Simulation summary

When a δ-Ni₂Si(001)/rhombohedral KBrO₃(11-20) junction is calculated with r2SCAN+rVV10, the shortest interatomic distance across the interface is 1.62 Å and the interface dipole (ID) is 0.408 eV.
We ran r2SCAN+rVV10 on a fcc Pd(100)/PbFCl-type LaSF(101) junction, coincidence cell 3 and found that its shortest interatomic distance across the interface is 2.36 Å and its interface dipole (ID) is 0.513 eV.
We ran r2SCAN+rVV10 with HSE06 band edges on the half-Heusler HoAuSn(110)/tetragonal CuGaS₂(101) heterojunction (remark: 4f levels left out) and found that its valence-band edge of HoAuSn above that of CuGaS₂ is 1.23 eV and its conduction-band edge of HoAuSn above that of CuGaS₂ is -0.910 eV.
We ran r2SCAN+rVV10 on Im-3m Na(110) on Cmcm BaPdS2(010) (remark: this method failed a lab check: work of separation) and found that its work of separation per unit area is 0.765 J m⁻².
When a cubic AgBr(100)/cubic Ge(100) junction is calculated with r2SCAN+rVV10, the shortest interatomic distance across the interface is 2.52 Å and the interface dipole (ID) is 0.620 eV.
We ran r2SCAN+rVV10 on Ta2NbTe6 in C2/m and found that its density is 8.42 g/cm^3, its energy above the convex hull of competing phases is -5 meV per atom, its atomization energy per atom is 4.75 eV per atom and its DOS at EF is 0.36 per eV per atom.
We ran r2SCAN+rVV10 with HSE06 band edges on Fm-3m Ag(110) on R-3m Ba2PCl(0001), fit 2 (remark: this method failed a lab check: a barrier's change between two metals on one substrate) and found that its n-type SBH is 1.31 eV and its p-type SBH is 0.508 eV.
We ran r2SCAN+rVV10 on a rhombohedral SrSn₂As₂(0001)/hexagonal YCu₅(0001) junction and found that its work of separation per unit area is 1.44 J m⁻², its shortest interatomic distance across the interface is 2.59 Å and its Φ(SrSn₂As₂) − Φ(YCu₅) is -0.750 eV.
When the tetragonal Cu₂CdSiTe₄(001)/tetragonal GeO₂(100) heterojunction is calculated with r2SCAN+rVV10 with HSE06 band edges, the valence-band edge of Cu₂CdSiTe₄ above that of GeO₂ is 3.77 eV and the conduction-band edge of Cu₂CdSiTe₄ above that of GeO₂ is 1.16 eV.
When Fm-3m Ag(100) on R-3m LaCuO2(11-20), fit 3 is calculated with r2SCAN+rVV10 (remark: this method failed a lab check: work of separation), the work of separation per unit area is 0.822 J m⁻².
We ran r2SCAN+rVV10 on Fd-3m C(111) on P-3c1 Mg4Nb2O9(0001) and found that its shortest interatomic distance across the interface is 2.17 Å.
We ran r2SCAN+rVV10 with HSE06 band edges on the rhombohedral RbNdSe₂(0001)/hexagonal MoSe₂(0001) heterojunction (remark: 4f levels left out) and found that its valence-band edge of RbNdSe₂ above that of MoSe₂ is 1.08 eV and its conduction-band edge of RbNdSe₂ above that of MoSe₂ is 2.18 eV.
We ran r2SCAN+rVV10 on R-3m CuRhO2(01-12) on I-4 ZnIn2Te4(100), fit 2 and found that its work of separation per unit area is 0.622 J m⁻², its shortest interatomic distance across the interface is 2.53 Å and its interface dipole (ID) is -0.674 eV.
We ran r2SCAN+rVV10 on a tetragonal Ta₂Si(211)/cubic FeSi(100) junction (remark: this method failed a lab check: work of separation) and found that its work of separation per unit area is 4.63 J m⁻².
We ran r2SCAN+rVV10 on a film of Pb(111) on polar orthorhombic hafnia-type HfO₂(100) (remark: this method failed a lab check: a work of adhesion's change between two substrates) and found that its interface separation energy is 0.410 J m⁻², its work of adhesion (limited to the metal's work of cohesion) is 0.410 J m⁻² and its Young's contact angle is 96.9 °.
We ran r2SCAN+rVV10 on a film of CuZn(110) on tetragonal zirconia-type HfO₂(101) and found that its interface spacing is 2.36 Å.
We ran r2SCAN+rVV10 with HSE06 band edges on the Mo(111)–single-layer BiOCl interface (remark: the sheet didn't stay whole; this method failed a lab check: a barrier's change between two contacts, against spectra) and found that its p-type SBH is 4.12 eV.
We ran HSE06 with r2SCAN's spin-orbit shift on InOCl on BiClTe and found that its theoretical energy gap of BiClTe is 1.54 eV and its theoretical energy gap of InOCl is 4.25 eV.
When InAs/InP₀.₁₈₇₅As₀.₈₁₂₅ on InAs(001) is calculated with HSE06+SOC, the conduction-band edge of InP0.1875As0.8125 above that of InAs is 0.0819 eV, the valence-band edge of InAs above that of InP0.1875As0.8125 is 0.0474 eV, the theoretical energy gap of InAs is 0.300 eV and the theoretical energy gap of InP0.1875As0.8125 is 0.429 eV.
When amorphous Be₀.₇Si₀.₃O₁.₃ on top of GaN is calculated with r2SCAN (remark: a learned potential made the glass), the density of the dielectric is 2.30 g/cm^3 and the insulator's high-frequency relative permittivity ε∞ is 2.39.
When InTi₃N₂ in P6₃/mmc is calculated with r2SCAN, the average volume per atom is 12.7 Å3/atom.
We ran r2SCAN+rVV10 on a tetragonal Nb₅Si₃(110)/rhombohedral MoB₂(01-12) junction, coincidence cell 2 and found that its work of separation per unit area is 5.15 J m⁻², its shortest interatomic distance across the interface is 2.18 Å and its Φ(Nb₅Si₃) − Φ(MoB₂) is -0.211 eV.
When V₄C₃ in Cmmm is calculated with r2SCAN, the shear modulus G is 168 GPa and the modulus of elasticity is 414 GPa.
When Pmc21 ScAlN2(100) [wurtzite (11-20)] on I-42m NiSi3P4(101) is calculated with r2SCAN+rVV10 with HSE06 band edges, the valence-band edge of ScAlN₂ above that of NiSi₃P₄ is -1.32 eV and the conduction-band edge of ScAlN₂ above that of NiSi₃P₄ is 1.98 eV.
When Ga₀.₃₁₂₅Al₀.₆₈₇₅N/GaN on GaN(10−10) is calculated with HSE06+SOC, the conduction-band edge of GaN above that of Ga0.3125Al0.6875N is -0.695 eV, the theoretical energy gap of Ga0.3125Al0.6875N is 4.28 eV and the theoretical energy gap of GaN is 3.22 eV.
When I4/mmm TiAl3(001) on C2/m Sc2Si2O7(110) is calculated with r2SCAN+rVV10 (remark: this method failed a lab check: work of separation), the work of separation per unit area is 1.41 J m⁻².
When the hexagonal CuAlO₂(10-10)/cubic CaSe(100) heterojunction is calculated with r2SCAN+rVV10 with HSE06 band edges, the valence-band edge of CuAlO₂ above that of CaSe is -0.718 eV and the conduction-band edge of CuAlO₂ above that of CaSe is -0.0611 eV.
We ran r2SCAN+rVV10 with HSE06 band edges on Fd-3m MgAl2O4(100) on P-3m1 CaMg2Sb2(0001) and found that its valence-band edge of MgAl₂O₄ above that of CaMg₂Sb₂ is -5.07 eV and its conduction-band edge of MgAl₂O₄ above that of CaMg₂Sb₂ is 1.02 eV.
When a chalcopyrite CuBS₂(110)/cubic CaO(100) junction is calculated with r2SCAN+rVV10, the work of separation per unit area is 0.339 J m⁻², the shortest interatomic distance across the interface is 2.89 Å and the interface dipole (ID) is 0.180 eV.
When bilayer IrNiTe4 is calculated with r2SCAN+rVV10 (remark: this method failed a lab check: work of separation), the separation energy per unit area is 0.729 J m⁻².
We ran r2SCAN+rVV10 on a tetragonal CoPt(001)/cubic BaO(100) junction and found that its shortest interatomic distance across the interface is 2.05 Å and its interface dipole (ID) is 3.29 eV.
When a film of Ir(001) on Li₃PO₄(110) is calculated with r2SCAN+rVV10 with HSE06 band edges, the n-type SBH is 4.86 eV.